Computed values

NbWS4 in P-6m2, P substituting for S (next to 3 W), 1 in 16 | PBE+D3(BJ) | substitution energy E_sub 1.84 eV